compound; space group; system; theory; remark; result
ZrTa₂PdZn₂; #107; -; PET-MAD-S 1.6 (machine-learned potential); -; energy of formation -0.08 eV per atom
ZrSnPt₃Se₁₀; #156; at 6 GPa; optB88-vdW; -; volume 21.3 Å³ per atom
MgHg₂ZnTe₄; #156; +2.25% shear strain between [11-20] and [0001]; PBEsol; without LO-TO splitting; top optical phonon 260 cm⁻¹
Ga2TaAsO8; Cmmm; -1.2% biaxial strain in the (010) plane; r²SCAN; -; "lattice constant a 6.226 Å; lattice constant b 6.575 Å; lattice constant c 5.876 Å; density 7.226 g/cm³; mean distance to the nearest neighbour 1.872 Å; shortest distance from As to its first shell of neighbours 1.816 Å"
ordered Hf₀.₅Ti₁.₅Ga; #164; -; PBEsol; -; "density 7.812 g/cm³; mean distance to the nearest neighbour 2.664 Å; lattice constant a 4.527 Å; lattice constant c 5.527 Å; mean distance from the Ga site to its 11 nearest neighbours 2.828 Å"
K₂MoOBr₅; #107; -; LDA; doubtful: the gap is so narrow that the bands may be inverted; mean electron mass 1.29 electron masses
GaBP₂; #156; -3% biaxial strain in the (0001) plane; HSE06; -; strain normal to the (0001) plane 0.821 %
magnesium hexafluorogermanate (MgGeF₆); #225; -; SOGGA; -; "Poisson's ratio (Hill average) 0.277; longitudinal speed of sound in a polycrystal 6.673 km/s; transverse speed of sound in a polycrystal 3.704 km/s; elastic Debye temperature 516.2 K"
α-Bi₂SeO₅; -; +4.5% biaxial strain in the (001) plane, other dimensions held; HSE06+D3(BJ); -; computed smallest direct gap 4.356 eV
GaAl₃P₂Sb₂; #115; -; MS-B86bl; -; hole mass (harmonic mean over directions) 0.236 m_e
Nb3W2Al; P4/mmm; -; LDA; -; density of states within about 0.2 eV of the Fermi level 0.601 states/eV per atom
dimolybdenum nitride (Mo₂N); #162; -; PBEsol; -; resistivity at 300 K 47.3 μΩ cm